crystal & space group & functional & remark & result \\
\hline
Y3NiAl3Si2 & P-62m, no. 189 & r2SCAN & metallic, and in good metals electrons carry most of the heat & Pugh's ratio B/G 1.40; vl 6.50 km s⁻¹; transverse speed of sound 3.93 km s⁻¹; mean sound speed 4.34 km s⁻¹; Debye temp. 486 K; minimum lattice thermal conductivity 1.1 W m⁻¹ K⁻¹ \\
RuRh5Pd2 & I4/mmm, no. 139 & r2SCAN & - & DOS at the Fermi level 1.24 per eV per atom \\